Q: What does r²SCAN give for the (21̄1) surface plane of YPd₄Au₇ intermetallic (space group P1̄)?
A: The surface energy σ is 1.05 J/m^2.

Q: What does r²SCAN give for the (010) surface plane of cobalt diselenide (space group Pbca)?
A: The surface energy σ is 0.44 J/m^2.

Q: What does r²SCAN+rVV10 give for the (114) surface plane of GaGe₂As (space group I4̄2d)?
A: The surface energy σ is 0.93 J/m^2.

Task: estimate the r²SCAN result for the (112) surface of Li6Ta4Mn5H30 (space group I-4) (no spin).
Answer: surface energy σ 1.07 J/m^2

Q: What does r²SCAN give for the (001) surface of MnCo (space group Imma)?
A: The surface energy σ is 2.20 J/m^2.

Task: estimate the r²SCAN result for the (1-11) surface of Cs2Se2O7 (space group P1).
Answer: surface energy σ 0.15 J/m^2

Task: estimate the r²SCAN result for the (0001) surface plane of Ti₂CuZn₃ intermetallic (space group P6₃/mmc).
Answer: surface energy σ 1.94 J/m^2

Task: estimate the r²SCAN result for the (100) surface of NiPd6Sb (space group Fm-3m).
Answer: surface energy σ 1.49 J/m^2

Q: What does r²SCAN give for the (11-1) surface of Tl2RaGeTe4 (space group P21/c)?
A: The surface energy σ is 0.16 J/m^2.

Q: What does r²SCAN give for the (001) surface plane of Cs₁₀MoAs₁₄O₂S₂I₂ (space group P1)?
A: The surface energy σ is 0.10 J/m^2.

Q: What does r²SCAN+rVV10 give for the (013) surface of RbHg2Cd2As3 (space group Pmmm)?
A: The surface energy σ is 0.34 J/m^2.

Q: What does r²SCAN give for the (10-11) surface of Nb2W3Mo4 (space group P-3m1)?
A: The surface energy σ is 3.33 J/m^2.

Task: estimate the GGA-PBEsol result for the (101̄2) surface plane of magnesium vanadium molybdenum nitride Mg₂V₃Mo₆N₁₂ (space group P3̄1m).
Answer: surface energy σ 2.11 J/m^2

Task: estimate the r²SCAN result for the (022̄1) surface plane of barium iodate (space group P3̄).
Answer: surface energy σ 0.31 J/m^2

Task: estimate the r²SCAN result for the (001) surface of Ba2LaTc2O6N (space group I4/mmm).
Answer: surface energy σ 0.53 J/m^2

Q: What does r²SCAN give for the (101̄) surface plane of iron nickel germanide FeNi₃Ge₄ (space group Pm)?
A: The surface energy σ is 1.53 J/m^2.

Task: estimate the r²SCAN+rVV10 result for the (110) surface plane of silver mercury gallium telluride AgHg₂GaTe₄ (space group I4̄2m).
Answer: surface energy σ 0.33 J/m^2

Task: estimate the r²SCAN result for the (100) surface plane of lithium zinc iron sulfide LiZn₂FeS₄ (space group Pmc2₁).
Answer: surface energy σ 0.55 J/m^2

Task: estimate the r²SCAN result for the (110) surface plane of magnesium titanium chromium germanide MgTi₅Cr₆Ge₆ (space group Amm2).
Answer: surface energy σ 1.75 J/m^2

Q: What does r²SCAN give for the (202̄3) surface plane of ScRe₂Os₂B₃C₂ (space group P6₃/mmc)?
A: The surface energy σ is 2.97 J/m^2.

Task: estimate the r²SCAN result for the (114) surface of Mn2Ir (space group I41/amd).
Answer: surface energy σ 2.18 J/m^2

Q: What does r²SCAN give for the (110) surface plane of manganese cobalt germanide MnCoGe₄ (space group I4/m)?
A: The surface energy σ is 0.76 J/m^2.

Q: What does r²SCAN+rVV10 give for the (102) surface plane of yttrium oxyselenide (space group I4/mmm)?
A: The surface energy σ is 1.11 J/m^2.

Task: estimate the r²SCAN result for the (001) surface plane of iron cobalt gallium silicide Fe₂Co₄GaSi (space group P4/mmm).
Answer: surface energy σ 2.81 J/m^2

Task: estimate the r²SCAN result for the (110) surface plane of manganese ruthenium oxide MnRu₂O₆ (space group P4₂/mnm).
Answer: surface energy σ 1.21 J/m^2

Q: What does r²SCAN+rVV10 give for the (201) surface plane of arsenic(V) chloride (space group P4/nmm) (remark: perhaps lowered by a distortion)?
A: The surface energy σ is 0.13 J/m^2.

Q: What does r²SCAN give for the (111) surface plane of Co₈Ni₃Pt₅ intermetallic (space group P4/mmm)?
A: The surface energy σ is 2.20 J/m^2.

In experiments on SrF2 (fluorite, Fm-3m), the surface energy is 0.356 J/m² (controlled cleavage).
Q: What does r²SCAN give for the (101̄1) surface plane of strontium difluoride (space group P6̄2m)?
A: The surface energy σ is 0.70 J/m^2.

Q: What does r²SCAN give for the (112) surface plane of Sr₂MgMn₂P₂O₂ (space group I4/mmm)?
A: The surface energy σ is 1.47 J/m^2.

Q: What does r²SCAN+rVV10 give for the (011̄) surface plane of mercury zinc indium selenide HgZn₂In₄Se₉ (space group P1)?
A: The surface energy σ is 0.52 J/m^2.

Task: estimate the r²SCAN result for the (112) surface plane of germanium(IV) oxide (space group I4₁/amd).
Answer: surface energy σ 1.20 J/m^2

Q: What does r²SCAN+U give for the (11-1) surface of FeMoF6 (space group C2/m) (remark: may be polar)?
A: The surface energy σ is 0.72 J/m^2.